DFT results

* HfTiNbZn (P4mm, No. 99): mBEEF volume 17 Å³/atom
* BeZnSe2 (Pmc21, No. 26): PBEsol volume 20 Å³/atom